Simulation summary

Within LC-ωPBE-D3(BJ)/SMD//B3LYP-D4, the aqueous cleavage of the In-O bond of In(OH)2(H2O)-OSn(OH)3 (a cluster model of an oxide of In, Ga, Zn or Sn, such as IGZO or ITO) by acid hydrolysis with H3O⁺ (3 further explicit waters, etchant at 1 mol/L, hydrolysis) (remark: this method missed its lab check; includes the metal's uptake of water; the metal may hold too few waters; forms with a further bridge, which can be much lower, were left out) is found to have a ΔG of the reactant complex vs. separated reactants (25 °C) of -110.1 kJ/mol, a transition-state Gibbs energy with respect to the separated reactants (In–O scission, 25 °C) of -58.8 kJ/mol and a product-complex free energy at 25 °C, referenced to the free reactants of -70.4 kJ/mol. Within ωB97M-V/SMD//B3LYP-D4, the aqueous cleavage of the Si-H bond of Si-H at a corner of a ten-atom cage cut from silicon and capped with H, as on a (111) face (a cluster model of silicon) by F⁻ (3 further explicit waters, etchant at 1 mol/L, associative path) (remark: this method missed its lab check) is found to have a ΔG of the reactant complex vs. separated reactants (25 °C) of 31.4 kJ/mol, a ΔG_TS1 relative to the sum of the isolated reactants (Si–F bond making, T = 25 °C) of 56.2 kJ/mol, a free-energy difference at 25 °C (first intermediate, an adduct, minus separated reactants) of 51.1 kJ/mol, a G_rel(TS2) at 25 °C (Si–H bond rupture, isolated reactants = 0) of 135.3 kJ/mol, a ΔG(separated reactants → Int2) at 25 °C, with the bond cleaved and a new substituent on the central atom of 132.6 kJ/mol and a Gibbs free energy of TS3 (2 H transfers) relative to the separated reactants at 25 °C of 137.5 kJ/mol. Ge-O bond breaking by OH⁻(aq) in GeO2 modeled as a GeCl(OH)2-OGeH3 cluster (3 further explicit waters, etchant at 1 mol/L, associative path) was studied in ωB97M-V/C-PCM//B3LYP-D4 (remark: this method missed its lab check), where its ΔG of the reactant complex vs. separated reactants (25 °C) equals -22.8 kJ/mol, its ΔG‡(TS1) relative to separated reactants (Ge–O formation + 2 H transfers, 25 °C) equals 6.8 kJ/mol, its free-energy difference at 25 °C (first intermediate, an adduct, minus separated reactants) equals -63.9 kJ/mol, its G(TS2, 2 H transfers) − G(separated reactants) at 25 °C equals 0.2 kJ/mol, its Gibbs free energy of the second intermediate (adduct) relative to the separated reactants at 25 °C equals -5.2 kJ/mol and its free energy at 25 °C of the third activated complex (cleavage of the Ge-O bond) with the separated reactants taken as zero equals 0.8 kJ/mol. Within ωB97M-V/SMD//B3LYP-D4, the cleavage of the Si–O bond by HF in water for the Si(OSiH3)(OH)2-OSiH3 cluster model of SiO2 (6 further explicit waters, etchant at 1 mol/L, associative path) (remark: this method missed its lab check) is found to have a ΔG of the reactant complex vs. separated reactants (25 °C) of 23.1 kJ/mol, a ΔG_TS1 relative to the sum of the isolated reactants (Si–F bond making, T = 25 °C) of 59.3 kJ/mol, a free-energy difference at 25 °C (first intermediate, an adduct, minus separated reactants) of 41.0 kJ/mol, a G(TS2, 2 H transfers) − G(separated reactants) at 25 °C of 42.1 kJ/mol, a Gibbs free energy of the second intermediate (adduct) relative to the separated reactants at 25 °C of 38.4 kJ/mol and a product-complex free energy at 25 °C, referenced to the free reactants of 16.9 kJ/mol.